{"formula": "Pt₄Ru", "sg": "I4/m", "xc": "HSE06", "near-Fermi-level density of states (DOS, window half-width ≈ 0.2 eV) [states/eV per atom]": 0.808, "polycrystalline shear modulus in the Voigt-Reuss-Hill approximation [GPa]": 112.3, "Hill Young's modulus EH [GPa]": 298.8, "elastic tensor component C11 [GPa]": 428.9, "elastic tensor component C12 [GPa]": 218.0, "elastic tensor component C13 [GPa]": 235.8}
{"formula": "InAuSc₂", "sg": "P4/mmm", "xc": "HISS", "near-Fermi-level density of states (DOS, window half-width ≈ 0.2 eV) [states/eV per atom]": 0.357}
{"formula": "InRh₂Fe", "sg": "P4/mmm", "case": "-4.5% strain applied along the [100] axis", "xc": "r2SCAN+rVV10", "near-Fermi-level density of states (DOS, window half-width ≈ 0.2 eV) [states/eV per atom]": 0.399, "avg. Fermi velocity vF [10⁵ m/s]": 4.742, "spin polarization around the Fermi energy [%]": -23.40, "largest local magnetic moment (spin contribution) [μ_B]": 3.450, "uniaxial stress (tension positive) [GPa]": -6.804}
{"formula": "PdPtNi₂V₂", "sg": "Pmm2", "xc": "OFR2", "near-Fermi-level density of states (DOS, window half-width ≈ 0.2 eV) [states/eV per atom]": 0.826}
{"formula": "AuMoTi₂", "sg": "P4/mmm", "xc": "HSEsol", "near-Fermi-level density of states (DOS, window half-width ≈ 0.2 eV) [states/eV per atom]": 0.611, "avg. Fermi velocity vF [10⁵ m/s]": 4.044}
{"formula": "La₂Ge₂Se", "sg": "R3̄m", "case": "[0001], [112̄0] shear strain component = +0.75%", "xc": "LDA", "near-Fermi-level density of states (DOS, window half-width ≈ 0.2 eV) [states/eV per atom]": 0.383}
{"formula": "ZnCuNiZr", "sg": "F4̄3m", "xc": "r2SCAN-L", "near-Fermi-level density of states (DOS, window half-width ≈ 0.2 eV) [states/eV per atom]": 0.799, "avg. Fermi velocity vF [10⁵ m/s]": 3.444}
{"formula": "Pt₂TiS₂Se₄", "sg": "P3m1", "case": "under biaxial strain of -1% in the (0001) plane", "xc": "HSE06+D3(BJ)", "near-Fermi-level density of states (DOS, window half-width ≈ 0.2 eV) [states/eV per atom]": 0.141, "E_strain [meV atom⁻¹]": 2.335, "average in-plane stress (σxx + σyy)/2 (tensile > 0) [GPa]": -1.971}
{"formula": "InPt₂Sc", "sg": "P4/mmm", "xc": "PBEsol", "near-Fermi-level density of states (DOS, window half-width ≈ 0.2 eV) [states/eV per atom]": 0.432, "polycrystalline shear modulus in the Voigt-Reuss-Hill approximation [GPa]": 49.81, "Hill Young's modulus EH [GPa]": 135.4, "elastic tensor component C11 [GPa]": 194.5, "elastic tensor component C12 [GPa]": 158.8, "elastic tensor component C13 [GPa]": 119.0}
{"formula": "ZnTa₂C", "sg": "R3m", "xc": "AM05", "near-Fermi-level density of states (DOS, window half-width ≈ 0.2 eV) [states/eV per atom]": 0.366, "avg. Fermi velocity vF [10⁵ m/s]": 3.047}
{"formula": "Cu₂SrGe", "sg": "R3̄m", "xc": "r2SCAN", "near-Fermi-level density of states (DOS, window half-width ≈ 0.2 eV) [states/eV per atom]": 0.294, "avg. Fermi velocity vF [10⁵ m/s]": 7.339, "Drude ħω_p (rms average over x, y and z) [eV]": 4.998, "intraband plasma frequency ωp (E ∥ ab) [eV]": 5.655, "c-axis Drude plasma frequency [eV]": 3.315, "direction-averaged resistivity scaling figure of merit (ρ0λ) [10⁻¹⁶ Ω m²]": 16.81}
{"formula": "germanium ditelluride", "sg": "P3̄m1", "case": "same cell size and shape as PtTe₂", "xc": "r2SCAN", "near-Fermi-level density of states (DOS, window half-width ≈ 0.2 eV) [states/eV per atom]": 0.491, "avg. Fermi velocity vF [10⁵ m/s]": 11.21}